Computed values

Compound	System	Method	Remark	Result
Ge hopping along the Ir/TiN coincidence interface (Ir(111) ∥ TiN(111), Ti-terminated)	matched at 16:13 surface cells, rotated by 13.9°, TiN strained by 0.8% and 0.8%	PBEsol	the same calculation in r2SCAN missed its lab check; an idealized interface; metastable, as the host can rebuild around the defect	activation energy for diffusion along [-101] (including any defect formation energy) 3.73 eV; activation energy for diffusion along [1-21] (including any defect formation energy) 3.73 eV; activation energy difference relative to bulk diffusion, along the easiest direction -0.14 eV; activation energy in the easiest direction minus the bulk value, plus the segregation energy -0.38 eV
Co diffusion along the Σ13 (510)[001] symmetric tilt grain boundary in fcc Cu	-	r2SCAN	this method missed its lab check	activation energy for diffusion along [001] (including any defect formation energy) 0.67 eV; activation energy for diffusion along [1-50] (including any defect formation energy) 1.77 eV; activation energy difference relative to bulk diffusion, along the easiest direction -1.32 eV; activation energy in the easiest direction minus the bulk value, plus the segregation energy -1.44 eV
lateral O transport along the coincidence interface of the (111) face of Rh with the Si-terminated (111) face of 3C-SiC	matched at 4:3 surface cells, rotated by 30°, SiC strained by 0.7% and 0.7%	r2SCAN	this method missed its lab check; an idealized interface	activation energy for diffusion along [-101] (including any defect formation energy) 1.93 eV; activation energy for diffusion along [1-21] (including any defect formation energy) 1.93 eV; activation energy difference relative to bulk diffusion, along the easiest direction 0.40 eV; activation energy in the easiest direction minus the bulk value, plus the segregation energy -1.52 eV
Be migration along the Σ5 (310)[001] symmetric tilt grain boundary in fcc Rh	-	PBEsol	the same calculation in r2SCAN missed its lab check	activation energy for diffusion along [001] (including any defect formation energy) 1.68 eV; activation energy for diffusion along [1-30] (including any defect formation energy) 1.73 eV; activation energy difference relative to bulk diffusion, along the easiest direction -1.68 eV; activation energy in the easiest direction minus the bulk value, plus the segregation energy -2.66 eV
N diffusion along the coincidence interface of Mo(110) with N-terminated wurtzite AlN(000-1)	matched at 6:5 surface cells, rotated by 19.5°, AlN strained by 1.4% and -0.6%	r2SCAN	this method missed its lab check; an idealized interface	activation energy for diffusion along [-111] (including any defect formation energy) 1.92 eV; activation energy for diffusion along [1-12] (including any defect formation energy) 1.94 eV; activation energy difference relative to bulk diffusion, along the easiest direction 1.13 eV; activation energy in the easiest direction minus the bulk value, plus the segregation energy -0.50 eV
Pd hopping along the Rh/TiN coincidence interface (Rh(111) ∥ TiN(111), Ti-terminated)	matched at 16:13 surface cells, rotated by 13.9°, TiN strained by -0.4% and -0.4%	r2SCAN	this method missed its lab check; an idealized interface; metastable, as the host can rebuild around the defect	activation energy for diffusion along [-101] (including any defect formation energy) 3.14 eV; activation energy for diffusion along [1-21] (including any defect formation energy) 3.14 eV; activation energy difference relative to bulk diffusion, along the easiest direction -0.42 eV; activation energy in the easiest direction minus the bulk value, plus the segregation energy -0.59 eV
niobium diffusion along the [-111]-tilt Σ13 (431) symmetric grain boundary in bcc Mo	-	PBEsol	the same calculation in r2SCAN missed its lab check	activation energy for diffusion along [-111] (including any defect formation energy) 3.19 eV; activation energy for diffusion along [2-57] (including any defect formation energy) 3.45 eV; activation energy difference relative to bulk diffusion, along the easiest direction -1.06 eV; activation energy in the easiest direction minus the bulk value, plus the segregation energy -1.34 eV
Rh diffusion along the (10-11)[1-210] symmetric tilt grain boundary in hcp Ru	-	PBEsol	the same calculation in r2SCAN missed its lab check	activation energy for diffusion along [1-210] (including any defect formation energy) 4.02 eV; activation energy for diffusion along [10-1-2] (including any defect formation energy) 4.62 eV; activation energy difference relative to bulk diffusion, along the easiest direction -1.44 eV; activation energy in the easiest direction minus the bulk value, plus the segregation energy -1.47 eV
N diffusion along the Σ3 (111)[1-10] symmetric tilt grain boundary in fcc Ir	-	r2SCAN	this method missed its lab check	activation energy for diffusion along [1-10] (including any defect formation energy) 2.02 eV; activation energy for diffusion along [11-2] (including any defect formation energy) 2.02 eV; activation energy difference relative to bulk diffusion, along the easiest direction -0.25 eV; activation energy in the easiest direction minus the bulk value, plus the segregation energy -0.33 eV
N diffusion along the Σ3 (112)[1-10] symmetric tilt grain boundary in bcc W	-	PBEsol	the same calculation in r2SCAN missed its lab check	activation energy for diffusion along [1-10] (including any defect formation energy) 1.90 eV; activation energy for diffusion along [11-1] (including any defect formation energy) 2.05 eV; activation energy difference relative to bulk diffusion, along the easiest direction 1.14 eV; activation energy in the easiest direction minus the bulk value, plus the segregation energy -0.67 eV
interphase-boundary diffusion of Mg along coincidence-matched Cu(111)/O-terminated α-quartz SiO2(0001)	matched at 4:1 surface cells, rotated by 0°, SiO2 strained by 2.8% and 2.8%	RPBE	the same calculation in r2SCAN missed its lab check; an idealized interface; the defect probably lies lower away from the interface	activation energy for diffusion along [-101] (including any defect formation energy) 1.46 eV
Cu self-diffusion along the coincidence interface of Cu(111) with Ti-terminated TiN(111)	matched at 4:3 surface cells, rotated by 30°, TiN strained by -2.4% and -2.4%	RPBE	the same calculation in r2SCAN missed its lab check; an idealized interface	activation energy for diffusion along [-101] (including any defect formation energy) 1.27 eV; activation energy for diffusion along [1-21] (including any defect formation energy) 1.27 eV; activation energy difference relative to bulk diffusion, along the easiest direction -0.42 eV
Ti diffusion along the coincidence interface of Ru(0001) with Ti-terminated TiN(111)	matched at 16:13 surface cells, rotated by 13.9°, TiN strained by 0.3% and 0.3%	RPBE	the same calculation in r2SCAN missed its lab check; an idealized interface	activation energy for diffusion along [2-1-10] (including any defect formation energy) 3.84 eV; activation energy for diffusion along [01-10] (including any defect formation energy) 3.84 eV; activation energy difference relative to bulk diffusion, along the easiest direction -0.89 eV; activation energy in the easiest direction minus the bulk value, plus the segregation energy -1.07 eV